Simulation summary

DD-r2SCANH with spin-orbit coupling predicts that Tl4GeS4 (Cc) has a calculated band-gap energy of 2.37 eV. When Tl4GeS4 (phase not stated) is measured, the band gap is 2.1 eV.
HSE gives RhLuO3 (Pnma) a calculated band-gap energy of 2.78 eV. In the lab, it shows a band gap of 2.2 eV.
GGA-PBEsol predicts that Sc2N (R-3m) has a calculated band-gap energy of 0.00 eV.
HSE gives Ca2BiO6As (Cmc2_1) a calculated band-gap energy of 4.55 eV.
HSE predicts that SrBiO3 (P21/c) has a calculated band-gap energy of 1.39 eV.
DD-RSH-CAM with spin-orbit coupling predicts that 4H-ZnS (P6_3mc) has a calculated band-gap energy of 4.09 eV. When ZnS (P63mc) is measured, the band gap is 3.85 eV (4H).
HSE predicts that ZnBiO3 (R3) has a calculated band-gap energy of 1.47 eV.
r2SCANh gives Ca2AlTaO6 (P21/c) a calculated band-gap energy of 5.67 eV.
r²SCAN gives GaLa2As (Cmcm) a calculated band-gap energy of 0.00 eV.
r2SCANh predicts that K4NaNb5O15 (Pm) has a calculated band-gap energy of 3.26 eV.
HSE predicts that Sr3Ge6O9N4 (P3) has a calculated band-gap energy of 4.60 eV.
r²SCAN predicts that Cd3Te2S (P3m1) has a calculated band-gap energy of 0.59 eV.
HSE predicts that B20 CoSi (P2_13) has a calculated band-gap energy of 0.00 eV.
HSE gives IrMgF6 (R-3) a calculated band-gap energy of 2.11 eV.
r2SCAN+D4 gives Si2Te3 (P-31m) a calculated band-gap energy of 0.00 eV. Measurements on Si2Te3 (hexagonal, P-31c) find a band gap of 1.89 eV.
r²SCAN predicts that Mn7P6O24 (P-1) has a calculated band-gap energy of 0.43 eV.